DFT results

[B3LYP] rhombohedral LaMgPO (R-3m): theoretical minimum direct band gap = 3.601 eV
[SCAN+rVV10] tetragonal MgCd2Zn2O5 (I-4m2), biaxial ε_∥ = +1.6%, (001) plane: volume per atom = 13 A^3/atom
[r2SCAN] SnNi3S4 (P-43m): compression modulus = 54 GPa
[PET-MAD-S 1.6 (machine-learned potential)] tetragonal Sr2InBi5 (I4/mmm), Fmmm input geometry: formation energy per atom = -0.5 eV atom⁻¹